Calculated properties

* Bi2AuSb (R-3m), neutral Bi vacancy defect (Vac_Bi), supercell of 28 atoms: N12 density of states within about 0.4 eV of the Fermi level 0.501 states/eV per atom